First-principles data

Compound & Case & Method & Remark & d_O-H [angstrom] & d_O-Ga [angstrom] & Length of the O-Hf bond to the adsorbed species [angstrom] \\
\hline
a-InGaZnO4 with OH coverage of 6.9 nm⁻² & surface O atom (bonded to H and Ga, and to Hf of the adsorbate; 0.7 Å below the adsorbate-free surface's top heavy atom) beside intact adsorbed HfCl4, coverage 0.86 × 10¹⁴ cm⁻² & r2SCAN+rVV10 & one small patch, and a learned potential made the glass; the surface is metastable, as it has a lower form; a bond of the surface opens & 0.97 & 1.85 & 2.20 \\